With DD-PBE0 on HSE06 geometries, we obtain for C on O's site next to Sn on Si's site in alpha-quartz SiO2 (P3221) (charge +1, spin 1/2, about C1 symmetry, nucleus: O with 1 Si at 1.61 Å and 1 Sn at 1.97 Å, 2.83 Å from the atom with the most spin) (remark: this charge is never the stable one) an isotropic ¹⁷O hyperfine coupling a of -9.63 MHz, an axial ¹⁷O hyperfine coupling b (A∥ = a + 2b) of -0.58 MHz, a quadrupole coupling eQVzz/h of ¹⁷O of -3.72 MHz and a net spin on the atom (in its Voronoi cell) of 0.009 electrons. Calculations on the vacancy–vacancy complex (VO–VHf) in baddeleyite-type HfO<sub>2</sub> (charge -3, spin 1/2, on the O site with 3 Hf at a mean 2.08 Å, about C1 symmetry, nucleus: O with 4 Hf at 2.10 to 2.27 Å, 2.1 Å from the atom with the most spin) with HSE06 yield an isotropic ¹⁷O hyperfine coupling a of -6.55 MHz, an axial ¹⁷O hyperfine coupling b (A∥ = a + 2b) of -1.76 MHz, a net spin on the atom (in its Voronoi cell) of 0.013 electrons, a net s spin on the atom (in its PAW sphere) of 0.001 electrons and a net p spin on the atom (in its PAW sphere) of 0.005 electrons. With DD-PBE0 on HSE06 geometries, we obtain for the vacancy–C complex (VAl–CAl) in α-Al<sub>2</sub>O<sub>3</sub> (charge +1, spin 3/2, about C1 symmetry, nucleus: O with 3 Al at 1.87 to 1.98 Å, with the most spin) (remark: a state with opposed spins is lower; the ground state is unsure) an isotropic ¹⁷O hyperfine coupling a of -19.8 MHz, an axial ¹⁷O hyperfine coupling b (A∥ = a + 2b) of -42.5 MHz, a quadrupole coupling eQVzz/h of ¹⁷O of -13.5 MHz and a net spin on the atom (in its Voronoi cell) of 0.826 electrons.